DFT results

Calculations on Ruddlesden–Popper Sr3Ti2O7 (I4/mmm) with r2SCAN yield a rms displacement at 298 K (Sr, c) of 0.071 Å, a rms displacement at 298 K (Sr, perpendicular to c) of 0.084 Å, a rms displacement at 298 K (Ti, c) of 0.070 Å, a rms displacement at 298 K (Ti, perpendicular to c) of 0.061 Å, a rms displacement at 298 K (O, c) of 0.084 Å and a rms displacement at 298 K (O, perpendicular to c) of 0.089 Å.
With r2SCAN, we obtain for Y(SeO3)F (P2_1/c) a rms displacement at 298 K (Y, a) of 0.070 Å, a rms displacement at 298 K (Y, b) of 0.077 Å, a rms displacement at 298 K (Y, c) of 0.074 Å, a rms displacement at 298 K (Se, a) of 0.070 Å, a rms displacement at 298 K (Se, b) of 0.076 Å and a rms displacement at 298 K (Se, c) of 0.083 Å.
Calculations on SrMgCr(PO4)2 (P-1) with r2SCAN+U yield a rms displacement at 298 K (O, a) of 0.094 Å, a rms displacement at 298 K (O, b) of 0.087 Å and a rms displacement at 298 K (O, c) of 0.097 Å.
With r2SCAN+rVV10, we obtain for CsTmS2 (R-3m) a rms displacement at 298 K (Cs, c) of 0.111 Å, a rms displacement at 298 K (Cs, perpendicular to c) of 0.126 Å, a rms displacement at 298 K (Tm, c) of 0.089 Å, a rms displacement at 298 K (Tm, perpendicular to c) of 0.082 Å, a rms displacement at 298 K (S, c) of 0.089 Å and a rms displacement at 298 K (S, perpendicular to c) of 0.090 Å.
Calculations on Bi3InMo2O12 (C2/c) with r2SCAN yield a rms displacement at 298 K (Mo, a) of 0.081 Å, a rms displacement at 298 K (Mo, b) of 0.097 Å, a rms displacement at 298 K (Mo, c) of 0.083 Å, a rms displacement at 298 K (O, a) of 0.108 Å, a rms displacement at 298 K (O, b) of 0.110 Å and a rms displacement at 298 K (O, c) of 0.108 Å.
With r2SCAN+rVV10, we obtain for Ag3VSeS3 (R3m) a rms displacement at 298 K (S, c) of 0.165 Å and a rms displacement at 298 K (S, perpendicular to c) of 0.149 Å.
With r2SCAN+rVV10, we obtain for Hg3CdTe4 (Pmn21) a rms displacement at 298 K (Te, a) of 0.161 Å, a rms displacement at 298 K (Te, b) of 0.165 Å and a rms displacement at 298 K (Te, c) of 0.165 Å.
With r2SCAN+U, we obtain for CoMn4O8 (C2/m) a rms displacement at 298 K (Co, a) of 0.054 Å, a rms displacement at 298 K (Co, b) of 0.053 Å, a rms displacement at 298 K (Co, c) of 0.067 Å, a rms displacement at 298 K (Mn, a) of 0.069 Å, a rms displacement at 298 K (Mn, b) of 0.066 Å and a rms displacement at 298 K (Mn, c) of 0.076 Å.